HSE06 predicts that Zn on Sn's site in free-standing monolayer SnS (puckered) (remark: the defect holds the carrier little better than the perfect sheet does; one charge is never the lowest in HSE06 (negative U); such values missed their lab check) has a (-1/0) level relative to the valence band maximum of 2.25 eV, a (-1/0) level's depth below the conduction band minimum of -0.02 eV, a position of the 0/-1 defect transition level relative to E_vac of -2.96 eV, a (-2/-1) level relative to the valence band maximum of 2.22 eV, a (-2/-1) level's depth below the conduction band minimum of 0.01 eV and a position of the -1/-2 defect transition level relative to E_vac of -2.99 eV.

HSE06+rVV10 on r²SCAN+rVV10 geometries predicts that single Co atom on freestanding 1T-ZrS2 monolayer with two S vacancies at nearest sites on opposite faces (remark: the same calculation in r2SCAN+rVV10 missed its lab check; the empty opening is metastable) has an E_bind at the most favourable binding site, free-atom reference, positive when bound of 3.33 eV, an energy of the transition state for crossing the sheet, with the free atom as zero of -1.91 eV, an energy of the lowest-energy site referenced to the adatom on the pristine sheet of -0.29 eV and a ΔETS for passing through the sheet (ref. adatom on pristine sheet) of 1.13 eV.

r²SCAN ΔSCF on r²SCAN+rVV10 geometries gives a surface Ge atom (bonded to 3 Ge, and to Mo of the adsorbate; 0.5 Å below the adsorbate-free surface's top heavy atom; one of 2 alike) beside reacted Mo(CO)6 (split into C5MoO5 (on Ge) and CO (on Ge)) on clean Ge(100)-p(2×2) surface with asymmetric dimers (at a coverage of 0.78/nm²) (remark: its lab check passed, but had no case like this; a 3p hole stands in for the 3d one; other products may be lower) a BE(Ge 3d5/2) relative to E_vac of the surface prior to adsorption (single-line experimental calibration) of 33.57 eV, a ΔBE(Ge 3d5/2) vs. the substrate peak of -0.23 eV, an initial-state contribution to the substrate-referenced germanium 3d5/2 binding-energy shift of -0.16 eV and a core-hole screening contribution to the Ge 3d5/2 BE shift relative to the substrate signal of -0.07 eV.

PBEsol gives the band of the antisymmetric deformation of CH3 bonded to O (4 modes per cell) at the reacting site after the step O-H* + Si(nPr)(OMe)3 → O-Si(nPr)(OMe)2* + MeOH on amorphous SiO2 with 4.1 OH/nm² (1.5 nm² supercell) (remark: not checked against measurements; one small patch, and a learned potential made the glass; the product may have lower forms; rough, from few k-points) an IIR per cell (in-plane, x + y) of 25 km/mol.

r²SCAN-D4//ωB97X-D3(BJ) predicts that dissociative ionization of gas-phase SiH3O by electron impact to give SiH3⁺ + O + 2e⁻ (parent molecule: siloxy radical) (remark: not checked against measurements) has a minimum energy thermochemically required for the reaction at 0 K of 12.95 eV.

transition-state theory on r²SCAN-D4//PBE0-D3(BJ) gives the gas-phase reaction Si(NMe2)3(NEtMe) → SiH(NMe2)3 + MeN=CHMe (remark: not checked against measurements) a base-10 logarithm of the high-pressure limiting rate constant (in s⁻¹) at 200 °C of -19.5, a base-10 logarithm of the high-pressure limiting rate constant (in s⁻¹) at 300 °C of -13.9 and a base-10 logarithm of the high-pressure limiting rate constant (in s⁻¹) at 400 °C of -9.9.

transition-state theory on optB88-vdW//r²SCAN+rVV10 gives the reaction MoCl5 → MoCl4* + Cl* at a full inhibitor layer of butylphosphonic acid (bound by BuPO3H2 + OH* → PC4H10O3* + H2O; 5.4 per nm²) on amorphous Al2O3 with 7.2 OH per nm² (1.11 nm² cell, gas at 10 Pa) (remark: not checked against measurements; from a constrained structure, not a true saddle; one patch of a glass that a learned potential made; the reference layer relaxed to a lower form; the slab has a lower form; with estimated vibrations) a decadic logarithm of the rate coefficient in s⁻¹ for reaction out of the adsorbed state at 400 °C of -63.8.

r²SCAN+rVV10 predicts that the band of the symmetric Mo-O stretch of O bonded to Mo and Zr (mixed with the skeletal bend at Zr bonded to seven O; one mode per cell) at the reacting site after the step O-H* + MoO2Cl2 → O-MoO2Cl* + HCl on hydroxyl-covered monoclinic ZrO2(-111) with 4.5 bridged OH groups per nm² (1.3 nm² supercell) (remark: not checked against measurements; the product may have lower forms) has an infrared intensity per cell for polarization perpendicular to the surface of 60 km/mol.

r²SCAN on r²SCAN+rVV10 geometries gives reacted SiCl4 (split into Cl3Si (on O and Zn) and Cl (on Ga)) on bare amorphous InGaZnO4 (coverage 0.86 per nm²) (remark: one small patch, and a learned potential made the glass; other products may be lower) a change in the vacuum energy level from the adsorbate-free to the adsorbate-covered surface of -0.04 eV.

PBE0-D3(BJ) gives the gas-phase reaction SiH2(NMe2)2 → SiH(NMe2)2 + H a BDE_298 of 364.9 kJ mol⁻¹ and a reaction entropy ΔSr (298 K, 1 bar) of 124 J/(mol K).

PBE0-D3(BJ)//ωB97X-D3(BJ) (ωB97X-V for some structures) gives the gas-phase oxidative addition MoCp(CO)(NO) + HI → MoHCpI(CO)(NO) (remark: the same calculation in ωB97M-V missed its lab check on transition metals' reaction enthalpies) a ΔHr(T = 298 K) of -195.9 kJ mol⁻¹.

r²SCAN + T-matrix and Boltzmann transport predicts that O on Si's site in diamond cubic Si [Fd-3m] (neutral, O relaxed off the site, like an interstitial beside a vacancy) (remark: this method missed its lab check) has a critical defect concentration for a 10% drop in κL at 300 K of 2e+18 per cm³ and a critical defect concentration for a 50% drop in κL at 300 K of 3.3e+19 per cm³.

B2GP-PLYP-D3(BJ)//ωB97X-D3(BJ) gives the gas-phase dissociative ionization e⁻ + WCl5(NHMe) → WCl4(NHMe) + Cl⁺ + 2 e⁻ (remark: not checked against measurements) a minimum energy thermochemically required for the reaction at 0 K of 15.13 eV.

rev-vdW-DF2 predicts that Cu_Al in CoAl(110) (Al/Co-terminated, site depth 4.1 Å) has a height h of Cu above the top atoms of the bare surface of -4.13 Å, a Cu offset from the lattice site of 0.01 Å, a nearest Cu–Co separation of 2.46 Å, a nearest Cu–Al separation of 2.81 Å, an AIM atomic charge q_Cu of -0.15 e and a maximum relaxation distance of any host atom of 0.03 Å.

RPBE + defect scattering theory predicts that off-center N_Ni in nickel monosilicide [Pnma] (remark: not checked against measurements) has a direction-averaged residual resistivity per atomic percent in the dilute limit of 27.1 μΩ cm per at.%.

r²SCAN + a Boltzmann size-effect model gives orthorhombic rhodium silicide ((111)-oriented single crystal, current in the (111) plane at 90° to [1-10], completely diffuse boundary scattering at the surfaces) (remark: not checked against measurements; its bulk resistivity comes from a calculation that missed its lab check) a ρ(295 K) of a square wire, w = h = 5 nm of 130 uOhm cm, a ρ(295 K) of a square wire, w = h = 10 nm of 99.4 uOhm cm and a ρ(295 K) of a square wire, w = h = 20 nm of 84.1 uOhm cm.